3C-silicon carbide (F-43m, #216), Mo on the Si site, μ<sub>tot</sub>(q = +1) = 1 μB, μ<sub>tot</sub>(q = 0) = 2 μB by DFT-r2SCAN (remark: such values missed their lab check) → emission linewidth at 0 K for electron capture by the +1 charge state 0.38 eV, FWHM at 0 K of the luminescence from hole capture by a centre of charge 0 0.38 eV
beta-Ga2O3 (C2/m), Cd on Ga's site, on the Ga site with 6 O neighbours at a mean 2.00 Å, net spin 1 μB at charge 0 and 0 μB at charge -1 by DD-r2SCAN (remark: such values missed their lab check) → emission linewidth at 0 K for electron capture by the 0 charge state 0.57 eV